First-principles data

crystal & space group & case & functional & remark & isotropic ⁶⁹Ga hyperfine coupling a [MHz] & axial ⁶⁹Ga hyperfine coupling b (A∥ = a + 2b) [MHz] \\
\hline
gallium nitride (GaN) & - & defect pair of a Fe dopant on a Ga site and a vacant N site (Fe_Ga–Va_N), charge 0, spin 2, about Cs symmetry, nucleus: Ga with 4 N at 1.95 Å, 3.22 Å from the atom with the most spin & HSE06 hybrid DFT & the isotropic part lacks core polarization & 10.7 & 0.98 \\
beta-Ga2O3 & C2/m & vacancy of O, charge +1, spin 1/2, on the O site with 3 Ga at a mean 1.91 Å, about Cs symmetry, nucleus: Ga with 3 O at 1.84 to 1.87 Å, with the most spin & DD-PBE0 on HSE06 geometries & this charge is never the stable one; the isotropic part lacks core polarization & 2133 & 74.9 \\
indium gallium zinc oxide (InGaZnO4) & P2/m & defect pair of a F dopant on an O site and a N dopant on an O site (F_O–N_O), Ga and Zn ordered in rows, charge +1, spin 1/2, on the O site with 2 Ga and 2 Zn at a mean 2.03 Å and the O site with 3 In and 1 Zn at a mean 2.12 Å, about Cs symmetry, nucleus: Ga with 4 O at 1.87 to 2.21 Å and 1 N at 1.92 Å, 1.92 Å from the atom with the most spin, mean of 2 alike & PBEsol on HSE06 geometries & the isotropic part lacks core polarization & -114 & 1.23 \\